Relaxed structures from a DFT study of an adlayer of Al(CH3) on Al/Cu-terminated η2-CuAl(001) (axes b < c < a)

They can include metastable forms and reference structures, such as a clean host or a free molecule. Learned potentials proposed many of the starting structures, and made any amorphous part.

A slab (Al73C13Cu55H39), relaxed in rev-vdW-DF2 with the first 80 atoms held:
180
Lattice="11.861 0 0 -5.7262 10.3872 0 0 0 30" pbc="T T F"
Al 3.222 1.439 6
Cu 5.719 1.651 6.026
Al -0.295 3.516 6
Cu 2.202 3.728 6.026
Al 8.048 5.594 6
Cu -1.315 5.806 6.026
Al 4.531 7.671 6
Cu 7.028 7.883 6.026
Al 1.013 9.749 6
Cu 3.511 9.961 6.026
Al 8.217 1.863 6.053
Al 4.699 3.94 6.053
Al 1.182 6.018 6.053
Al -2.335 8.095 6.053
Al 6.008 10.173 6.053
Cu 1.074 1.818 7.314
Cu 9.417 3.895 7.314
Cu 5.9 5.973 7.314
Cu 2.382 8.05 7.314
Cu -1.135 10.128 7.314
Cu 10.333 1.429 7.399
Cu 6.815 3.507 7.399
Cu 3.298 5.584 7.399
Cu -0.219 7.662 7.399
Cu -3.737 9.739 7.399
Al 5.745 1.694 8.638
Al 2.228 3.772 8.638
Al -1.29 5.849 8.638
Al 7.054 7.926 8.638
Al 3.536 10.004 8.638
Al 2.954 0.985 8.86
Al -0.563 3.063 8.86
Al 7.78 5.14 8.86
Al 4.263 7.217 8.86
Al 0.745 9.295 8.86
Al 0.163 0.276 9.083
Al 8.507 2.353 9.083
Al 4.989 4.431 9.083
Al 1.472 6.508 9.083
Al -2.046 8.586 9.083
Cu 7.436 0.541 10.321
Cu 3.919 2.618 10.321
Cu 0.401 4.696 10.321
Cu -3.116 6.773 10.321
Cu 5.227 8.851 10.321
Cu 4.834 0.152 10.406
Cu 1.317 2.229 10.406
Cu -2.201 4.307 10.406
Cu 6.143 6.384 10.406
Cu 2.625 8.462 10.406
Al 9.552 0.107 11.668
Cu 0.189 0.319 11.694
Al 2.686 0.531 11.72
Al 6.035 2.185 11.668
Cu 8.532 2.397 11.694
Al -0.832 2.608 11.72
Al 2.517 4.262 11.668
Cu 5.015 4.474 11.694
Al 7.512 4.686 11.72
Al -1 6.34 11.668
Cu 1.497 6.551 11.694
Al 3.995 6.763 11.72
Al -4.518 8.417 11.668
Cu -2.02 8.629 11.694
Al 0.477 8.841 11.72
Cu 7.404 0.486 12.982
Cu 3.886 2.564 12.982
Cu 0.369 4.641 12.982
Cu -3.148 6.718 12.982
Cu 5.195 8.796 12.982
Cu 4.802 0.097 13.067
Cu 1.284 2.175 13.067
Cu -2.233 4.252 13.067
Cu 6.111 6.33 13.067
Cu 2.593 8.407 13.067
Al 0.214 0.362 14.305
Al 8.557 2.44 14.305
Al 5.04 4.517 14.305
Al 1.523 6.595 14.305
Al -1.995 8.672 14.305
Al 5.775 1.735 14.527
Al 2.263 3.833 14.478
Al -1.26 5.902 14.502
Al 7.08 7.973 14.523
Al 3.553 10.043 14.492
Al 2.973 1.015 14.773
Al -0.547 3.105 14.765
Al 7.826 5.182 14.798
Al 4.273 7.267 14.78
Al 0.783 9.329 14.79
Cu 7.61 0.834 16.02
Cu 10.219 1.312 15.96
Cu 6.749 3.378 16.02
Cu 0.577 4.993 16.01
Cu 3.188 5.467 15.987
Cu -0.261 7.53 16.005
Cu 5.388 9.174 16.047
Cu -3.813 9.586 16.029
Cu 4.128 2.957 16.067
Cu -2.896 7.111 16.078
Al 1.848 3.208 17.161
Al 0.343 0.813 17.338
Al 5.278 5.061 17.299
Al 6.777 7.465 17.334
Cu 3.069 1.005 17.443
Al 5.596 1.269 17.423
Al 8.685 2.615 17.461
Cu 7.929 5.205 17.55
Al -1.32 5.71 17.458
Al 1.645 6.764 17.501
Al -1.657 8.991 17.512
Al 3.429 9.927 17.482
Cu -0.654 3.138 17.607
Cu 4.185 7.353 17.589
Cu 0.864 9.297 17.746
Al 3.969 3.039 18.747
Al -3.926 9.641 18.79
Al 6.673 3.583 19.037
Al 0.734 4.639 19.127
Al 5.363 8.903 19.143
Al -3.077 7.064 19.172
Al 7.482 0.87 19.308
Al 10.393 1.331 19.321
Al 3.422 5.654 19.312
Al -0.239 7.429 19.348
Al -2.25 4.188 19.373
Al 2.497 8.415 19.45
Al 3.726 0.641 19.881
H 1.507 1.395 20.562
H 5.957 5.434 20.555
C 1.802 0.344 20.674
H -4.875 10.192 20.712
H 3.983 3.508 20.85
C 6.487 4.502 20.798
C 4.052 2.415 20.879
H -0.054 9.581 20.895
H 0.348 2.972 21.01
C 0.958 3.877 20.957
H 5.939 7.31 20.999
H 2.001 3.591 21.096
C 5.591 8.348 21.055
C -1.071 9.877 21.143
H 7.457 4.78 21.204
C -3.321 7.279 21.158
C 10.605 1.162 21.316
C 7.354 1.285 21.269
H 5.054 2.196 21.258
C 3.531 5.701 21.335
C -0.049 6.91 21.278
H -1.675 8.979 21.274
H 7.293 2.369 21.402
C -2.246 4.167 21.367
H -3.613 8.312 21.377
C 2.419 8.724 21.425
H -0.694 6.048 21.469
H 0.977 6.602 21.483
H 10.374 0.132 21.609
H 5.936 3.991 21.593
H 7.75 6.635 21.553
H 4.646 8.362 21.596
H 2.226 0.171 21.678
H 6.476 0.839 21.743
H -0.24 1.363 21.67
H 3.312 2.145 21.651
H 8.884 3.438 21.729
H 4.169 6.528 21.652
H -2.401 7.082 21.715
H 6.31 8.892 21.676
H 1.419 9.045 21.726
H 3.113 9.513 21.719
H 8.226 0.937 21.823
H -1.268 3.891 21.764
H 0.685 4.528 21.792
H 3.947 4.812 21.82
H -2.521 5.142 21.777
H 2.534 5.84 21.766
H 9.934 1.823 21.864
H -0.306 7.704 21.984
H 2.659 7.823 21.993
H 4.674 0.005 22.12

A slab (Al73C13Cu55H39), relaxed in rev-vdW-DF2 with the first 80 atoms held:
180
Lattice="11.861 0 0 -5.7262 10.3872 0 0 0 30" pbc="T T F"
Al 3.222 1.439 6
Cu 5.719 1.651 6.026
Al -0.295 3.516 6
Cu 2.202 3.728 6.026
Al 8.048 5.594 6
Cu -1.315 5.806 6.026
Al 4.531 7.671 6
Cu 7.028 7.883 6.026
Al 1.013 9.749 6
Cu 3.511 9.961 6.026
Al 8.217 1.863 6.053
Al 4.699 3.94 6.053
Al 1.182 6.018 6.053
Al -2.335 8.095 6.053
Al 6.008 10.173 6.053
Cu 1.074 1.818 7.314
Cu 9.417 3.895 7.314
Cu 5.9 5.973 7.314
Cu 2.382 8.05 7.314
Cu -1.135 10.128 7.314
Cu 10.333 1.429 7.399
Cu 6.815 3.507 7.399
Cu 3.298 5.584 7.399
Cu -0.219 7.662 7.399
Cu -3.737 9.739 7.399
Al 5.745 1.694 8.638
Al 2.228 3.772 8.638
Al -1.29 5.849 8.638
Al 7.054 7.926 8.638
Al 3.536 10.004 8.638
Al 2.954 0.985 8.86
Al -0.563 3.063 8.86
Al 7.78 5.14 8.86
Al 4.263 7.217 8.86
Al 0.745 9.295 8.86
Al 0.163 0.276 9.083
Al 8.507 2.353 9.083
Al 4.989 4.431 9.083
Al 1.472 6.508 9.083
Al -2.046 8.586 9.083
Cu 7.436 0.541 10.321
Cu 3.919 2.618 10.321
Cu 0.401 4.696 10.321
Cu -3.116 6.773 10.321
Cu 5.227 8.851 10.321
Cu 4.834 0.152 10.406
Cu 1.317 2.229 10.406
Cu -2.201 4.307 10.406
Cu 6.143 6.384 10.406
Cu 2.625 8.462 10.406
Al 9.552 0.107 11.668
Cu 0.189 0.319 11.694
Al 2.686 0.531 11.72
Al 6.035 2.185 11.668
Cu 8.532 2.397 11.694
Al -0.832 2.608 11.72
Al 2.517 4.262 11.668
Cu 5.015 4.474 11.694
Al 7.512 4.686 11.72
Al -1 6.34 11.668
Cu 1.497 6.551 11.694
Al 3.995 6.763 11.72
Al -4.518 8.417 11.668
Cu -2.02 8.629 11.694
Al 0.477 8.841 11.72
Cu 7.404 0.486 12.982
Cu 3.886 2.564 12.982
Cu 0.369 4.641 12.982
Cu -3.148 6.718 12.982
Cu 5.195 8.796 12.982
Cu 4.802 0.097 13.067
Cu 1.284 2.175 13.067
Cu -2.233 4.252 13.067
Cu 6.111 6.33 13.067
Cu 2.593 8.407 13.067
Al 0.214 0.362 14.305
Al 8.557 2.44 14.305
Al 5.04 4.517 14.305
Al 1.523 6.595 14.305
Al -1.995 8.672 14.305
Al 5.775 1.735 14.527
Al 2.263 3.832 14.479
Al -1.26 5.902 14.503
Al 7.08 7.973 14.522
Al 3.553 10.044 14.492
Al 2.973 1.015 14.773
Al -0.547 3.106 14.766
Al 7.826 5.182 14.799
Al 4.273 7.267 14.779
Al 0.783 9.329 14.79
Cu 7.61 0.835 16.02
Cu 10.22 1.313 15.96
Cu 6.749 3.378 16.02
Cu 0.577 4.993 16.01
Cu 3.189 5.467 15.986
Cu -0.262 7.531 16.006
Cu 5.389 9.174 16.046
Cu -3.812 9.586 16.03
Cu 4.129 2.956 16.068
Cu -2.895 7.111 16.078
Al 1.85 3.21 17.164
Al 0.344 0.814 17.337
Al 5.28 5.06 17.3
Al 6.779 7.465 17.334
Cu 3.069 1.005 17.446
Al 5.596 1.268 17.423
Al 8.686 2.616 17.462
Al -1.32 5.711 17.459
Al 1.646 6.765 17.499
Al -1.659 8.993 17.514
Al 3.43 9.926 17.48
Cu -0.653 3.138 17.608
Cu 7.931 5.205 17.551
Cu 4.186 7.353 17.586
Cu 0.864 9.297 17.746
Al 3.971 3.037 18.748
Al -3.928 9.642 18.795
Al 6.674 3.582 19.037
Al 0.732 4.644 19.125
Al 5.363 8.902 19.143
Al -3.075 7.065 19.173
Al 7.483 0.868 19.305
Al 10.393 1.33 19.319
Al 3.424 5.653 19.31
Al -0.238 7.436 19.348
Al -2.248 4.187 19.375
Al 2.5 8.414 19.447
Al 3.725 0.638 19.886
H 1.508 1.401 20.561
H 5.953 5.423 20.565
C 1.796 0.348 20.676
H -4.885 10.204 20.715
H 3.977 3.511 20.845
C 6.492 4.495 20.802
C 4.048 2.418 20.878
H -0.059 9.589 20.93
H 0.355 2.978 21.004
C 0.962 3.884 20.954
H 5.944 7.304 20.992
H 2.005 3.601 21.093
C 5.598 8.342 21.053
H 7.463 4.78 21.202
C -3.316 7.278 21.16
C -1.079 9.885 21.166
C 10.6 1.165 21.316
C 7.353 1.283 21.266
H 5.05 2.205 21.26
C 3.536 5.7 21.333
C -0.045 6.916 21.277
H -1.681 8.986 21.303
H 7.342 2.37 21.398
C -2.236 4.169 21.369
H -3.609 8.311 21.378
C 2.427 8.723 21.422
H -0.689 6.054 21.47
H 0.982 6.608 21.479
H 10.402 0.128 21.609
H 3.307 2.15 21.649
H 5.95 3.976 21.599
H 4.171 6.53 21.648
H 7.756 6.633 21.556
H 4.656 8.356 21.601
H 2.218 0.176 21.681
H 6.449 0.881 21.727
H -0.255 1.401 21.676
H 8.893 3.444 21.738
H -2.395 7.083 21.714
H 6.321 8.883 21.67
H 1.431 9.055 21.724
H 3.131 9.505 21.712
H 8.2 0.895 21.832
H -1.258 3.889 21.762
H 0.686 4.532 21.791
H 3.958 4.814 21.817
H -2.505 5.146 21.78
H 2.54 5.836 21.765
H 9.903 1.803 21.858
H -0.299 7.709 21.985
H 2.66 7.821 21.991
H 4.658 0.025 22.138

A slab (Al74C14Cu55H42), relaxed in rev-vdW-DF2 with the first 80 atoms held:
185
Lattice="11.861 0 0 -5.7262 10.3872 0 0 0 30" pbc="T T F"
Al 3.222 1.439 6
Cu 5.719 1.651 6.026
Al -0.295 3.516 6
Cu 2.202 3.728 6.026
Al 8.048 5.594 6
Cu -1.315 5.806 6.026
Al 4.531 7.671 6
Cu 7.028 7.883 6.026
Al 1.013 9.749 6
Cu 3.511 9.961 6.026
Al 8.217 1.863 6.053
Al 4.699 3.94 6.053
Al 1.182 6.018 6.053
Al -2.335 8.095 6.053
Al 6.008 10.173 6.053
Cu 1.074 1.818 7.314
Cu 9.417 3.895 7.314
Cu 5.9 5.973 7.314
Cu 2.382 8.05 7.314
Cu -1.135 10.128 7.314
Cu 10.333 1.429 7.399
Cu 6.815 3.507 7.399
Cu 3.298 5.584 7.399
Cu -0.219 7.662 7.399
Cu -3.737 9.739 7.399
Al 5.745 1.694 8.638
Al 2.228 3.772 8.638
Al -1.29 5.849 8.638
Al 7.054 7.926 8.638
Al 3.536 10.004 8.638
Al 2.954 0.985 8.86
Al -0.563 3.063 8.86
Al 7.78 5.14 8.86
Al 4.263 7.217 8.86
Al 0.745 9.295 8.86
Al 0.163 0.276 9.083
Al 8.507 2.353 9.083
Al 4.989 4.431 9.083
Al 1.472 6.508 9.083
Al -2.046 8.586 9.083
Cu 7.436 0.541 10.321
Cu 3.919 2.618 10.321
Cu 0.401 4.696 10.321
Cu -3.116 6.773 10.321
Cu 5.227 8.851 10.321
Cu 4.834 0.152 10.406
Cu 1.317 2.229 10.406
Cu -2.201 4.307 10.406
Cu 6.143 6.384 10.406
Cu 2.625 8.462 10.406
Al 9.552 0.107 11.668
Cu 0.189 0.319 11.694
Al 2.686 0.531 11.72
Al 6.035 2.185 11.668
Cu 8.532 2.397 11.694
Al -0.832 2.608 11.72
Al 2.517 4.262 11.668
Cu 5.015 4.474 11.694
Al 7.512 4.686 11.72
Al -1 6.34 11.668
Cu 1.497 6.551 11.694
Al 3.995 6.763 11.72
Al -4.518 8.417 11.668
Cu -2.02 8.629 11.694
Al 0.477 8.841 11.72
Cu 7.404 0.486 12.982
Cu 3.886 2.564 12.982
Cu 0.369 4.641 12.982
Cu -3.148 6.718 12.982
Cu 5.195 8.796 12.982
Cu 4.802 0.097 13.067
Cu 1.284 2.175 13.067
Cu -2.233 4.252 13.067
Cu 6.111 6.33 13.067
Cu 2.593 8.407 13.067
Al 0.214 0.362 14.305
Al 8.557 2.44 14.305
Al 5.04 4.517 14.305
Al 1.523 6.595 14.305
Al -1.995 8.672 14.305
Al 2.294 3.859 14.492
Al -1.251 5.911 14.505
Al 5.796 1.722 14.555
Al 7.092 7.975 14.58
Al 3.509 10.001 14.578
Al 0.709 9.371 14.695
Al 2.964 1.048 14.825
Al -0.541 3.118 14.789
Al 7.819 5.189 14.762
Al 4.336 7.243 14.763
Cu 10.22 1.313 15.96
Cu 6.722 3.41 16.017
Cu 0.629 5.013 16.046
Cu 7.627 0.81 16.123
Cu 4.163 3.009 16.058
Cu 3.228 5.511 16.095
Cu -0.256 7.521 16.053
Cu 5.389 9.187 16.06
Cu -3.786 9.6 16.096
Cu -2.886 7.151 16.157
Al 2.206 8.021 16.54
Al -1.412 9.468 17.034
Al -1.564 5.284 17.245
Al 2.109 3.449 17.299
Cu 7.833 5.259 17.337
Al 0.317 0.653 17.37
Al 8.807 2.872 17.397
Cu 3.017 1.147 17.546
Al 5.718 1.685 17.496
Cu -0.453 3.045 17.494
Al 5.314 5.07 17.517
Al 6.85 7.579 17.55
Cu 4.314 7.572 17.724
Al 3.488 10.165 17.779
Cu 0.911 9.646 18.24
Al 0.212 7.107 18.426
Al 2.855 5.688 18.578
Al -3.666 9.53 18.924
H -2.26 7.38 18.995
Al 7.028 3.802 19.196
Al 0.473 4.582 19.218
Al 10.36 1.745 19.337
Al 5.466 9.261 19.311
Al 1.457 1.927 19.365
Al 4.527 0.53 19.453
Al 7.582 1.176 19.517
Al 2.565 8.143 19.555
C -1.485 7.206 19.76
H -1.515 6.146 20.029
Al 4.851 4.911 20.396
Al -0.152 8.739 20.425
H 7.033 6.803 20.597
H 5.307 6.932 20.632
H -1.891 7.689 20.667
H 3.808 2.499 20.849
C -3.514 9.271 20.935
C 4.522 1.693 21.049
H 9.193 3.111 21.13
C 6.157 6.432 21.149
H 5.506 2.152 21.179
C 10.082 2.46 21.174
C 0.215 5.024 21.154
H -3.604 8.201 21.159
H 0.621 6.033 21.303
C 5.263 9.649 21.268
C 1.506 2.009 21.357
H -0.839 5.051 21.447
H -2.573 9.631 21.372
H 11.542 0.177 21.506
C 7.524 0.897 21.496
H -0.946 3.095 21.472
C 2.751 7.867 21.535
H -4.319 9.768 21.475
H 4.216 9.832 21.52
H 2.106 1.178 21.731
H 1.984 2.932 21.691
H 6.627 0.347 21.8
H 8.399 0.342 21.85
H 0.513 1.954 21.809
H 0.729 4.351 21.848
H 2.677 4.903 21.831
H 3.77 7.553 21.78
Al 7.179 4.699 21.876
H 2.076 7.072 21.876
H 5.637 8.853 21.92
H 4.239 1.213 21.998
H 9.925 1.708 21.953
H 7.506 1.854 22.031
C 3.738 4.744 22.047
H -2.521 6.297 21.958
H 2.534 8.762 22.124
H 6.128 6.877 22.157
C -0.246 8.564 22.407
H 3.853 3.788 22.567
C -3.084 5.612 22.596
H 4.051 5.541 22.739
H -0.366 7.502 22.677
H -1.138 9.094 22.776
H -2.384 4.885 23.035
H 0.619 8.957 22.951
H 5.705 2.899 23.266
C 6.443 3.693 23.42
H 8.372 6.21 23.435
H 7.308 3.255 23.947
H 5.997 4.436 24.105

A slab (Al74C14Cu55H42), relaxed in rev-vdW-DF2 with the first 80 atoms held:
185
Lattice="11.861 0 0 -5.7262 10.3872 0 0 0 30" pbc="T T F"
Al 3.222 1.439 6
Cu 5.719 1.651 6.026
Al -0.295 3.516 6
Cu 2.202 3.728 6.026
Al 8.048 5.594 6
Cu -1.315 5.806 6.026
Al 4.531 7.671 6
Cu 7.028 7.883 6.026
Al 1.013 9.749 6
Cu 3.511 9.961 6.026
Al 8.217 1.863 6.053
Al 4.699 3.94 6.053
Al 1.182 6.018 6.053
Al -2.335 8.095 6.053
Al 6.008 10.173 6.053
Cu 1.074 1.818 7.314
Cu 9.417 3.895 7.314
Cu 5.9 5.973 7.314
Cu 2.382 8.05 7.314
Cu -1.135 10.128 7.314
Cu 10.333 1.429 7.399
Cu 6.815 3.507 7.399
Cu 3.298 5.584 7.399
Cu -0.219 7.662 7.399
Cu -3.737 9.739 7.399
Al 5.745 1.694 8.638
Al 2.228 3.772 8.638
Al -1.29 5.849 8.638
Al 7.054 7.926 8.638
Al 3.536 10.004 8.638
Al 2.954 0.985 8.86
Al -0.563 3.063 8.86
Al 7.78 5.14 8.86
Al 4.263 7.217 8.86
Al 0.745 9.295 8.86
Al 0.163 0.276 9.083
Al 8.507 2.353 9.083
Al 4.989 4.431 9.083
Al 1.472 6.508 9.083
Al -2.046 8.586 9.083
Cu 7.436 0.541 10.321
Cu 3.919 2.618 10.321
Cu 0.401 4.696 10.321
Cu -3.116 6.773 10.321
Cu 5.227 8.851 10.321
Cu 4.834 0.152 10.406
Cu 1.317 2.229 10.406
Cu -2.201 4.307 10.406
Cu 6.143 6.384 10.406
Cu 2.625 8.462 10.406
Al 9.552 0.107 11.668
Cu 0.189 0.319 11.694
Al 2.686 0.531 11.72
Al 6.035 2.185 11.668
Cu 8.532 2.397 11.694
Al -0.832 2.608 11.72
Al 2.517 4.262 11.668
Cu 5.015 4.474 11.694
Al 7.512 4.686 11.72
Al -1 6.34 11.668
Cu 1.497 6.551 11.694
Al 3.995 6.763 11.72
Al -4.518 8.417 11.668
Cu -2.02 8.629 11.694
Al 0.477 8.841 11.72
Cu 7.404 0.486 12.982
Cu 3.886 2.564 12.982
Cu 0.369 4.641 12.982
Cu -3.148 6.718 12.982
Cu 5.195 8.796 12.982
Cu 4.802 0.097 13.067
Cu 1.284 2.175 13.067
Cu -2.233 4.252 13.067
Cu 6.111 6.33 13.067
Cu 2.593 8.407 13.067
Al 0.214 0.362 14.305
Al 8.557 2.44 14.305
Al 5.04 4.517 14.305
Al 1.523 6.595 14.305
Al -1.995 8.672 14.305
Al 2.293 3.859 14.493
Al -1.251 5.911 14.505
Al 5.796 1.722 14.555
Al 7.091 7.975 14.58
Al 3.509 10.002 14.578
Al 0.709 9.37 14.694
Al 2.964 1.048 14.825
Al -0.541 3.118 14.789
Al 7.818 5.189 14.763
Al 4.336 7.243 14.763
Cu 10.219 1.313 15.96
Cu 6.722 3.41 16.017
Cu 0.629 5.013 16.046
Cu 7.627 0.809 16.124
Cu 4.163 3.009 16.058
Cu 3.228 5.511 16.095
Cu -0.257 7.52 16.052
Cu 5.389 9.188 16.059
Cu -3.785 9.599 16.098
Cu -2.886 7.15 16.157
Al 2.205 8.024 16.54
Al -1.409 9.47 17.032
Al -1.565 5.283 17.244
Al 2.109 3.449 17.299
Cu 7.832 5.259 17.337
Al 0.317 0.654 17.37
Al 8.806 2.871 17.397
Cu 3.017 1.148 17.546
Al 5.719 1.686 17.497
Cu -0.453 3.046 17.494
Al 5.314 5.069 17.516
Al 6.849 7.579 17.549
Cu 4.313 7.572 17.722
Al 3.487 10.167 17.78
Cu 0.911 9.648 18.243
Al 0.212 7.107 18.424
Al 2.855 5.689 18.577
Al -3.666 9.53 18.922
H -2.26 7.381 18.992
Al 7.028 3.803 19.197
Al 0.473 4.583 19.218
Al 10.36 1.746 19.337
Al 5.466 9.261 19.309
Al 1.458 1.928 19.366
Al 4.527 0.531 19.453
Al 7.582 1.177 19.521
Al 2.565 8.143 19.555
C -1.486 7.206 19.756
H -1.517 6.146 20.025
Al 4.849 4.912 20.396
Al -0.154 8.739 20.424
H 7.03 6.805 20.596
H 5.304 6.933 20.632
H -1.892 7.689 20.665
H 3.808 2.501 20.847
C -3.514 9.271 20.933
C 4.521 1.695 21.049
H 9.193 3.111 21.13
C 6.154 6.433 21.148
H 5.505 2.152 21.181
C 10.083 2.461 21.175
C 0.215 5.026 21.154
H -3.604 8.2 21.157
H 0.621 6.035 21.303
C 5.262 9.65 21.266
C 1.505 2.009 21.357
H -0.839 5.053 21.445
H -2.573 9.63 21.37
H 11.542 0.177 21.504
C 7.524 0.898 21.5
H -0.947 3.097 21.471
C 2.75 7.868 21.534
H -4.319 9.768 21.473
H 4.216 9.832 21.517
H 2.104 1.177 21.732
H 1.983 2.932 21.692
H 6.627 0.347 21.803
H 0.511 1.954 21.809
H 0.727 4.353 21.848
H 2.675 4.902 21.831
H 3.769 7.553 21.78
H 8.399 0.345 21.854
Al 7.176 4.701 21.877
H 2.074 7.075 21.877
H 5.636 8.854 21.919
H 4.236 1.215 21.998
H 9.927 1.709 21.954
H 7.505 1.855 22.035
C 3.737 4.744 22.047
H -2.523 6.295 21.952
H 2.535 8.765 22.122
H 6.125 6.878 22.157
C -0.249 8.566 22.406
H 3.852 3.788 22.567
C -3.085 5.613 22.594
H 4.049 5.541 22.738
H -0.383 7.506 22.677
H -1.133 9.109 22.775
H 0.622 8.947 22.949
H -2.386 4.887 23.034
H 5.705 2.9 23.268
C 6.44 3.696 23.422
H 8.372 6.215 23.431
H 7.306 3.263 23.952
H 5.99 4.44 24.104

A slab (Al74C14Cu55H42), relaxed in rev-vdW-DF2 with the first 80 atoms held:
185
Lattice="11.861 0 0 -5.7262 10.3872 0 0 0 30" pbc="T T F"
Al 3.222 1.439 6
Cu 5.719 1.651 6.026
Al -0.295 3.516 6
Cu 2.202 3.728 6.026
Al 8.048 5.594 6
Cu -1.315 5.806 6.026
Al 4.531 7.671 6
Cu 7.028 7.883 6.026
Al 1.013 9.749 6
Cu 3.511 9.961 6.026
Al 8.217 1.863 6.053
Al 4.699 3.94 6.053
Al 1.182 6.018 6.053
Al -2.335 8.095 6.053
Al 6.008 10.173 6.053
Cu 1.074 1.818 7.314
Cu 9.417 3.895 7.314
Cu 5.9 5.973 7.314
Cu 2.382 8.05 7.314
Cu -1.135 10.128 7.314
Cu 10.333 1.429 7.399
Cu 6.815 3.507 7.399
Cu 3.298 5.584 7.399
Cu -0.219 7.662 7.399
Cu -3.737 9.739 7.399
Al 5.745 1.694 8.638
Al 2.228 3.772 8.638
Al -1.29 5.849 8.638
Al 7.054 7.926 8.638
Al 3.536 10.004 8.638
Al 2.954 0.985 8.86
Al -0.563 3.063 8.86
Al 7.78 5.14 8.86
Al 4.263 7.217 8.86
Al 0.745 9.295 8.86
Al 0.163 0.276 9.083
Al 8.507 2.353 9.083
Al 4.989 4.431 9.083
Al 1.472 6.508 9.083
Al -2.046 8.586 9.083
Cu 7.436 0.541 10.321
Cu 3.919 2.618 10.321
Cu 0.401 4.696 10.321
Cu -3.116 6.773 10.321
Cu 5.227 8.851 10.321
Cu 4.834 0.152 10.406
Cu 1.317 2.229 10.406
Cu -2.201 4.307 10.406
Cu 6.143 6.384 10.406
Cu 2.625 8.462 10.406
Al 9.552 0.107 11.668
Cu 0.189 0.319 11.694
Al 2.686 0.531 11.72
Al 6.035 2.185 11.668
Cu 8.532 2.397 11.694
Al -0.832 2.608 11.72
Al 2.517 4.262 11.668
Cu 5.015 4.474 11.694
Al 7.512 4.686 11.72
Al -1 6.34 11.668
Cu 1.497 6.551 11.694
Al 3.995 6.763 11.72
Al -4.518 8.417 11.668
Cu -2.02 8.629 11.694
Al 0.477 8.841 11.72
Cu 7.404 0.486 12.982
Cu 3.886 2.564 12.982
Cu 0.369 4.641 12.982
Cu -3.148 6.718 12.982
Cu 5.195 8.796 12.982
Cu 4.802 0.097 13.067
Cu 1.284 2.175 13.067
Cu -2.233 4.252 13.067
Cu 6.111 6.33 13.067
Cu 2.593 8.407 13.067
Al 0.214 0.362 14.305
Al 8.557 2.44 14.305
Al 5.04 4.517 14.305
Al 1.523 6.595 14.305
Al -1.995 8.672 14.305
Al 5.769 1.696 14.542
Al 2.268 3.824 14.501
Al -1.244 5.909 14.493
Al 7.035 7.993 14.502
Al 3.573 10.006 14.575
Al 7.78 5.162 14.734
Al 2.981 1.032 14.771
Al -0.55 3.096 14.751
Al 0.767 9.33 14.832
Al 4.323 7.273 14.869
Cu 6.783 3.339 15.936
Cu -2.944 7.052 15.931
Cu 10.24 1.314 15.988
Cu 4.115 2.948 16.033
Cu 0.587 5.036 15.956
Cu -3.863 9.634 15.951
Cu 7.624 0.865 16.1
Cu 3.252 5.413 16.069
Cu -0.37 7.559 16.119
Cu 5.465 9.187 16.247
Al 1.822 7.094 17.132
Al 5.394 4.883 17.23
Al 0.523 0.899 17.285
Al 1.996 3.318 17.335
Al -1.593 5.498 17.338
Cu 3.122 1.069 17.442
Al 8.806 2.924 17.407
Cu -0.524 3.222 17.383
Cu 7.797 5.245 17.414
Al -2.063 8.95 17.365
Al 7.121 7.68 17.467
Al 5.646 1.748 17.573
Al 3.481 9.927 17.587
Cu 0.883 9.492 17.724
Cu 4.372 7.402 17.779
Al 3.226 5.37 18.77
Al -0.341 7.633 18.862
Al 0.501 4.976 18.956
Al 10.487 1.637 19.124
Al 5.739 9.334 19.129
Al 4.609 0.03 19.28
Al 7.638 0.915 19.294
Al 6.949 3.564 19.291
Al 6.09 6.285 19.396
Al 2.497 8.147 19.422
Al 1.821 0.718 19.569
Al -3.438 8.469 19.747
H -2.2 4.433 20.009
H -3.176 5.89 20.119
H 3.02 3.281 20.178
H 4.669 3.853 20.317
C 3.622 4.188 20.329
C -2.431 5.29 20.656
H 1.09 3.767 20.793
C 10.296 2.201 21.018
C 0.696 4.76 21.061
Al -0.816 6.324 21.104
C 5.27 9.387 21.075
H 9.269 2.551 21.167
H -0.92 3.058 21.21
H 4.309 9.892 21.194
C 4.602 0.213 21.25
C 7.609 0.526 21.271
H 3.395 4.588 21.324
C 1.646 1.433 21.431
C 6.071 6.05 21.392
C 2.577 7.707 21.361
H 4.956 1.219 21.503
H 1.542 5.318 21.474
H 3.195 6.807 21.503
H 5.176 8.396 21.518
H 1.478 9.915 21.465
H 0.711 1.958 21.638
H 8.984 4.905 21.583
H 6.021 9.956 21.634
H 3.609 0.105 21.684
H 8.601 0.586 21.727
H 2.483 2.077 21.727
H 5.251 5.378 21.678
H 7.053 5.635 21.678
C -3.382 8.151 21.724
H -0.469 9.856 21.719
H 6.948 1.197 21.846
H 10.513 1.429 21.762
H 1.572 7.51 21.752
H 0.028 4.495 21.904
Al 6.783 3.441 22.039
H 5.969 6.957 21.999
H 3.013 8.507 21.966
H 1.668 0.558 22.1
H -3.443 7.11 22.054
H -2.476 8.585 22.163
H -4.24 8.684 22.16
H 4.184 2.963 22.643
C -0.501 6.981 22.954
C 5.158 3.082 23.128
H 9.264 3.562 23.143
H -0.397 8.07 23.064
C 8.206 3.637 23.42
H 0.391 6.52 23.406
H -1.372 6.679 23.561
H 5.342 2.188 23.748
H 5.088 3.937 23.826
H 8.053 4.601 23.937
H 7.999 2.848 24.164
